First-principles data

Mo segregated to the Σ3 (111)[1-10] symmetric tilt GB in body-centred cubic W, substitutional solute on the W site, 1.44 atoms nm⁻²
functional: r2SCAN
shortest Mo–W interatomic distance: 2.69 Å
q_Bader(Mo solute): 0.17 e
segregation-induced normal expansion of the grain boundary, relative to the undecorated boundary: 0.00 Å